{"formula": "barium arsenide (Ba2As)", "sg": "Cmce, no. 64", "xc": "r²SCAN+rVV10", "remark": "elastically unstable", "density [g/cm³]": 3.78}
{"formula": "Ni-Ir compound Ni2Ir", "sg": "Cmcm, no. 63", "xc": "r2SCAN meta-GGA", "density [g/cm³]": 14.4}
{"formula": "V-Cr compound V7Cr", "sg": "I4/mmm, no. 139", "xc": "r2SCAN meta-GGA", "remark": "elastically unstable", "density [g/cm³]": 6.52}
{"formula": "Au5GeBi2", "sg": "Cm", "xc": "r2SCAN meta-GGA", "density [g/cm³]": 14.4}
{"formula": "Pt12Si5", "sg": "I4/m", "xc": "r2SCAN meta-GGA", "density [g/cm³]": 16.4, "measured": "density = 16.11 g/cm³ (β, Ni12P5 type)"}
{"formula": "BaYSn3", "sg": "Cmcm", "xc": "r2SCAN meta-GGA", "density [g/cm³]": 5.91}
{"formula": "Zr-Pd-Zn compound ZrPd4Zn5", "sg": "P4/mmm, no. 123", "xc": "r2SCAN meta-GGA", "remark": "elastically unstable", "density [g/cm³]": 9.48}
{"formula": "silver zirconium fluoride (AgZr2F11)", "sg": "Ibam, no. 72", "xc": "r2SCAN meta-GGA", "density [g/cm³]": 3.99}
{"formula": "MnSbF2", "sg": "R-3m, no. 166", "xc": "r²SCAN+U+rVV10", "remark": "elastically unstable", "density [g/cm³]": 4.49}
{"formula": "rubidium uranium bromide (Rb2UBr6)", "sg": "Fm-3m, no. 225", "xc": "r²SCAN+U", "density [g/cm³]": 4.38}
{"formula": "barium terbium manganese oxide (Ba2Tb2Mn4O11)", "sg": "Ibam, no. 72", "xc": "r²SCAN+U", "density [g/cm³]": 6.94}
{"formula": "barium lanthanum aluminum telluride (BaLaAlTe4)", "sg": "P21/m, no. 11", "xc": "r²SCAN+rVV10", "density [g/cm³]": 5.45}